Calculated properties

r²SCAN+rVV10//rev-vdW-DF2 gives the reaction Ru(CH2CHCHCH2)(PhEt)(g) + 13/2 HCHO(g) → Ru(s) + 6 C2H2(g) + 13/2 CO(g) + 17/2 H2(g) (PhEt: ethylbenzene) (remark: this method missed its lab check, putting depositions too far uphill) an electronic reaction energy of 17.84 eV, a reaction free energy with each gas at 1 bar (200 °C) of 6.60 eV, a reaction free energy with each gas at 1 bar (300 °C) of 4.69 eV and a reaction free energy with each gas at 1 bar (400 °C) of 2.76 eV. optB88-vdW//rev-vdW-DF2 predicts that the reaction 2 IrCp(CO)2(g) + 11 AlH3(N(CH3)3)(g) → Ir2Al9(s) + 2 AlCp(g) + 11 N(CH3)3(g) + 4 CO(g) + 33/2 H2(g) (remark: this method missed its lab check, putting depositions too far uphill) has an electronic reaction energy of -0.17 eV, a reaction free energy with each gas at 1 bar (200 °C) of -13.04 eV, a reaction free energy with each gas at 1 bar (300 °C) of -15.52 eV and a reaction free energy with each gas at 1 bar (400 °C) of -18.01 eV. RPBE//rev-vdW-DF2 gives the reaction Rh(C2H4)2(acac)(g) + 8 H2O(g) → Rh(s) + 2 C2H4(g) + 5 CO2(g) + 23/2 H2(g) (acac: acetylacetonate) (remark: this method missed its lab check, putting depositions too far uphill) an electronic reaction energy of 3.67 eV, a reaction free energy with each gas at 1 bar (200 °C) of -3.85 eV, a reaction free energy with each gas at 1 bar (300 °C) of -4.96 eV and a reaction free energy with each gas at 1 bar (400 °C) of -6.10 eV. RPBE//rev-vdW-DF2 gives the reaction IrH(PF3)4(g) + 5/2 (CH3)2NNH2(g) → Ir(s) + 2 HN(CH3)2(g) + 4 PF3(g) + HCN(g) + 2 NH3(g) (remark: this method missed its lab check, putting depositions too far uphill) an electronic reaction energy of -0.47 eV, a reaction free energy with each gas at 1 bar (200 °C) of -5.04 eV, a reaction free energy with each gas at 1 bar (300 °C) of -5.92 eV and a reaction free energy with each gas at 1 bar (400 °C) of -6.78 eV. r²SCAN+rVV10//rev-vdW-DF2 predicts that the reaction Mo((CH3)3CN)2(N(CH3)2)2(g) + 3/4 NH3(g) → Mo(s) + 5/2 CH3C(CH3)NH(g) + 2 HN(CH3)2(g) + 1/4 CH3CN(g) (remark: this method missed its lab check, putting depositions too far uphill) has an electronic reaction energy of 1.99 eV, a reaction free energy with each gas at 1 bar (200 °C) of -0.58 eV, a reaction free energy with each gas at 1 bar (300 °C) of -1.08 eV and a reaction free energy with each gas at 1 bar (400 °C) of -1.58 eV. RPBE//rev-vdW-DF2 predicts that the reaction 3/2 [Al(N(CH3)2)3]2(g) + Ni(CH2CHCH2)2(g) + 5/2 H2(g) → NiAl(s) + 2 Al(CH2CHCH2)(N(CH3)2)2(g) + 5 HN(CH3)2(g) (remark: this method missed its lab check, putting depositions too far uphill) has an electronic reaction energy of -0.25 eV, a reaction free energy with each gas at 1 bar (200 °C) of -2.44 eV, a reaction free energy with each gas at 1 bar (300 °C) of -2.97 eV and a reaction free energy with each gas at 1 bar (400 °C) of -3.48 eV. RPBE//rev-vdW-DF2 gives the reaction Ti(CH3CH(CH3)O)4(g) + Al(CH3CH(CH2)CH3)3(g) → TiAl(s) + 47/16 CH3C(CH2)CH3(g) + 15/4 CH3CH(CH3)OH(g) + 1/4 CH3CHCH2(g) + 1/4 CO(g) (remark: this method missed its lab check, putting depositions too far uphill) an electronic reaction energy of 4.74 eV, a reaction free energy with each gas at 1 bar (200 °C) of 0.59 eV, a reaction free energy with each gas at 1 bar (300 °C) of -0.21 eV and a reaction free energy with each gas at 1 bar (400 °C) of -1.01 eV. rev-vdW-DF2 gives the reaction Co(acac)3(g) + 2/3 Si3H8(g) → CoSi2(s) + 2 CH3CCH(g) + 3 CH2CO(g) + 3 CO(g) + 37/6 H2(g) (acac: acetylacetonate) (remark: this method missed its lab check, putting depositions too far uphill) an electronic reaction energy of 11.64 eV, a reaction free energy with each gas at 1 bar (200 °C) of 1.29 eV, a reaction free energy with each gas at 1 bar (300 °C) of -0.54 eV and a reaction free energy with each gas at 1 bar (400 °C) of -2.37 eV. RPBE//rev-vdW-DF2 predicts that the reaction 3 IrCp(CO)2(g) + 10 SiH3Cl(g) → Ir3Si5(s) + 3 CpH(g) + 5 SiCl2(g) + 6 CO(g) + 27/2 H2(g) (remark: this method missed its lab check, putting depositions too far uphill) has an electronic reaction energy of 5.30 eV, a reaction free energy with each gas at 1 bar (200 °C) of -4.08 eV, a reaction free energy with each gas at 1 bar (300 °C) of -5.85 eV and a reaction free energy with each gas at 1 bar (400 °C) of -7.63 eV. rev-vdW-DF2 gives the reaction Al(CH3)3(g) → 1/4 Al4C3(s) + 9/4 CH4(g) (remark: this method missed its lab check, putting depositions too far uphill) an electronic reaction energy of -1.58 eV, a reaction free energy with each gas at 1 bar (200 °C) of -1.92 eV, a reaction free energy with each gas at 1 bar (300 °C) of -1.98 eV and a reaction free energy with each gas at 1 bar (400 °C) of -2.05 eV. r²SCAN+rVV10//rev-vdW-DF2 predicts that the reaction Nb(N(CH3)2)5(g) + Si2H6(g) → NbSi2(s) + 5 CH3NCH2(g) + 11/2 H2(g) (remark: this method missed its lab check, putting depositions too far uphill) has an electronic reaction energy of 5.18 eV, a reaction free energy with each gas at 1 bar (200 °C) of -1.40 eV, a reaction free energy with each gas at 1 bar (300 °C) of -2.57 eV and a reaction free energy with each gas at 1 bar (400 °C) of -3.75 eV. rev-vdW-DF2 predicts that the reaction Rh(cod)Cp(g) → Rh(s) + 35/4 C(s) + 17/4 CH4(g) (cod: 1,5-cyclooctadiene) (remark: this method missed its lab check, putting depositions too far uphill) has an electronic reaction energy of -5.31 eV, a reaction free energy with each gas at 1 bar (200 °C) of -7.59 eV, a reaction free energy with each gas at 1 bar (300 °C) of -8.02 eV and a reaction free energy with each gas at 1 bar (400 °C) of -8.43 eV. r²SCAN+rVV10//rev-vdW-DF2 predicts that the reaction 1/2 Ru(s) + RuOF4(g) → 1/2 RuO2(s) + RuF4(g) (remark: this method missed its lab check, putting depositions too far uphill) has an electronic reaction energy of -0.68 eV, a reaction free energy with each gas at 1 bar (200 °C) of -0.78 eV, a reaction free energy with each gas at 1 bar (300 °C) of -0.80 eV and a reaction free energy with each gas at 1 bar (400 °C) of -0.82 eV. RPBE//rev-vdW-DF2 predicts that the reaction Ti(CH3)Cl3(g) + 7/2 SiH3N(CH3)2(g) → TiSi2(s) + 7/2 CH3NCH2(g) + 3/2 SiCl2(g) + 13/2 H2(g) + CH4(g) (remark: this method missed its lab check, putting depositions too far uphill) has an electronic reaction energy of 5.29 eV, a reaction free energy with each gas at 1 bar (200 °C) of -0.18 eV, a reaction free energy with each gas at 1 bar (300 °C) of -1.15 eV and a reaction free energy with each gas at 1 bar (400 °C) of -2.13 eV. optB88-vdW//rev-vdW-DF2 gives the reaction 2 Ni(EtCp)2(g) + 4 SiHCl3(g) → Ni2Si(s) + 4 EtCpH(g) + 3 SiCl4(g) (EtCpH: 1-ethylcyclopentadiene) (remark: this method missed its lab check, putting depositions too far uphill) an electronic reaction energy of -3.16 eV, a reaction free energy with each gas at 1 bar (200 °C) of -3.43 eV, a reaction free energy with each gas at 1 bar (300 °C) of -3.52 eV and a reaction free energy with each gas at 1 bar (400 °C) of -3.62 eV. r²SCAN+rVV10//rev-vdW-DF2 gives the reaction MoCl4(g) + 6 SiH2I2(g) → MoSi2(s) + SiCl4(g) + 3 SiI4(g) + 6 H2(g) (remark: this method missed its lab check, putting depositions too far uphill) an electronic reaction energy of -4.17 eV, a reaction free energy with each gas at 1 bar (200 °C) of -4.97 eV, a reaction free energy with each gas at 1 bar (300 °C) of -5.10 eV and a reaction free energy with each gas at 1 bar (400 °C) of -5.25 eV. rev-vdW-DF2 gives the reaction 9 NiSi2(s) + Ni(tmeda)Cl2(g) → 1/2 Si3N4(s) + 10 NiSi(s) + 6 SiC(s) + 1/2 SiCl4(g) + 8 H2(g) (tmeda: tetramethylethylenediamine) (remark: this method missed its lab check, putting depositions too far uphill) an electronic reaction energy of -7.24 eV, a reaction free energy with each gas at 1 bar (200 °C) of -12.92 eV, a reaction free energy with each gas at 1 bar (300 °C) of -13.72 eV and a reaction free energy with each gas at 1 bar (400 °C) of -14.54 eV. rev-vdW-DF2 predicts that the reaction CoCp(CO)2(g) + 2 SiHCl3(g) + 1/2 H2(g) → CoSi(s) + SiCl4(g) + CpH(g) + 2 CO(g) + 2 HCl(g) (remark: this method missed its lab check, putting depositions too far uphill) has an electronic reaction energy of 2.04 eV, a reaction free energy with each gas at 1 bar (200 °C) of 0.37 eV, a reaction free energy with each gas at 1 bar (300 °C) of 0.04 eV and a reaction free energy with each gas at 1 bar (400 °C) of -0.28 eV. r²SCAN+rVV10//rev-vdW-DF2 gives the reaction of gaseous WF6 with 7/6 Si3H8(g) to give solid WSi2, 3/2 SiF4(g) and 14/3 H2(g) (remark: this method missed its lab check, putting depositions too far uphill) an electronic reaction energy of -6.94 eV, a reaction free energy with each gas at 1 bar (200 °C) of -8.89 eV, a reaction free energy with each gas at 1 bar (300 °C) of -9.26 eV and a reaction free energy with each gas at 1 bar (400 °C) of -9.63 eV. r²SCAN+rVV10//rev-vdW-DF2 gives the reaction Ru(acac)3(g) + 4 SiH2I2(g) → RuSi(s) + SiI4(g) + 3 CH3CHO(g) + 2 CH3CCH(g) + 2 SiI2(g) + 3 CO(g) + 9/2 H2(g) (acac: acetylacetonate) (remark: this method missed its lab check, putting depositions too far uphill) an electronic reaction energy of 11.25 eV, a reaction free energy with each gas at 1 bar (200 °C) of 2.67 eV, a reaction free energy with each gas at 1 bar (300 °C) of 1.09 eV and a reaction free energy with each gas at 1 bar (400 °C) of -0.49 eV. RPBE//rev-vdW-DF2 gives the reaction PtF6(g) + 5/2 SiH3N(CH3)2(g) → PtSi(s) + 3/2 SiF4(g) + 5/2 HN(CH3)2(g) + 5/2 H2(g) (remark: this method missed its lab check, putting depositions too far uphill) an electronic reaction energy of -16.66 eV, a reaction free energy with each gas at 1 bar (200 °C) of -18.07 eV, a reaction free energy with each gas at 1 bar (300 °C) of -18.38 eV and a reaction free energy with each gas at 1 bar (400 °C) of -18.70 eV. RPBE//rev-vdW-DF2 gives the reaction 25 NiSi(s) + Ni(acac)2(g) → 13 Ni2Si(s) + 2 SiO2(s) + 10 SiC(s) + 7 H2(g) (acac: acetylacetonate) (remark: this method missed its lab check, putting depositions too far uphill) an electronic reaction energy of -6.59 eV, a reaction free energy with each gas at 1 bar (200 °C) of -10.59 eV, a reaction free energy with each gas at 1 bar (300 °C) of -11.13 eV and a reaction free energy with each gas at 1 bar (400 °C) of -11.65 eV. RPBE//rev-vdW-DF2 predicts that the reaction 11/2 AlH3(N(CH3)3)(g) + TaF5(g) → Al3Ta(s) + 5/2 AlHF2(g) + 11/2 N(CH3)3(g) + 7 H2(g) (remark: this method missed its lab check, putting depositions too far uphill) has an electronic reaction energy of -2.33 eV, a reaction free energy with each gas at 1 bar (200 °C) of -7.74 eV, a reaction free energy with each gas at 1 bar (300 °C) of -8.78 eV and a reaction free energy with each gas at 1 bar (400 °C) of -9.83 eV. r²SCAN+rVV10//rev-vdW-DF2 predicts that the reaction 54 TiAl(s) + Ti(N(CH3)2)4(g) → 27 TiAl2(s) + 4 Ti2N(s) + 12 TiH2(s) + 8 TiC(s) (remark: this method missed its lab check, putting depositions too far uphill) has an electronic reaction energy of -38.40 eV, a reaction free energy with each gas at 1 bar (200 °C) of -36.69 eV, a reaction free energy with each gas at 1 bar (300 °C) of -35.93 eV and a reaction free energy with each gas at 1 bar (400 °C) of -35.21 eV. optB88-vdW//rev-vdW-DF2 predicts that the reaction 16/3 RuAl(s) + [RuCl2(CO)3]2(g) → 2 Al2O3(s) + 4/3 AlCl3(s) + 22/3 Ru(s) + 6 C(s) (remark: this method missed its lab check, putting depositions too far uphill) has an electronic reaction energy of -21.85 eV, a reaction free energy with each gas at 1 bar (200 °C) of -19.33 eV, a reaction free energy with each gas at 1 bar (300 °C) of -18.83 eV and a reaction free energy with each gas at 1 bar (400 °C) of -18.31 eV. rev-vdW-DF2 predicts that the reaction 3 CuAl2(s) + Al(CH3)3(g) → Al4C3(s) + 3 CuAl(s) + 9/2 H2(g) (remark: this method missed its lab check, putting depositions too far uphill) has an electronic reaction energy of -0.13 eV, a reaction free energy with each gas at 1 bar (200 °C) of -2.18 eV, a reaction free energy with each gas at 1 bar (300 °C) of -2.44 eV and a reaction free energy with each gas at 1 bar (400 °C) of -2.70 eV. r²SCAN+rVV10//rev-vdW-DF2 gives the reaction Sc(N(CH3)2)3(g) + 3/2 [AlCl3]2(g) + 3 H2(g) → Al3Sc(s) + 3 HCN(g) + 3 CH4(g) + 9 HCl(g) (remark: this method missed its lab check, putting depositions too far uphill) an electronic reaction energy of 14.79 eV, a reaction free energy with each gas at 1 bar (200 °C) of 7.63 eV, a reaction free energy with each gas at 1 bar (300 °C) of 6.30 eV and a reaction free energy with each gas at 1 bar (400 °C) of 4.97 eV. optB88-vdW//rev-vdW-DF2 gives the reaction Ir(acac)(CO)2(g) + Al(C2H5)3(g) → IrAl(s) + CH3C(O)CHCCH2(g) + 3 C2H4(g) + 2 CO(g) + H2(g) + H2O(g) (acac: acetylacetonate) (remark: this method missed its lab check, putting depositions too far uphill) an electronic reaction energy of 3.95 eV, a reaction free energy with each gas at 1 bar (200 °C) of -0.70 eV, a reaction free energy with each gas at 1 bar (300 °C) of -1.55 eV and a reaction free energy with each gas at 1 bar (400 °C) of -2.39 eV.